DFT results

the reaction Ru(EtCp)(dmpd)* → Ru(CH3C(CH)CHC(CH2)CH3)(EtCp)* + H* on Ru(0001) (dmpd: 2,4-dimethylpentadienyl) was studied in RPBE//rev-vdW-DF2 (remark: an adsorbed state has a lower form, perhaps behind a barrier; the reactant is unbound in this method, so this means little), where its barrier height from the adsorbed reactant to the transition state equals 1.07 eV.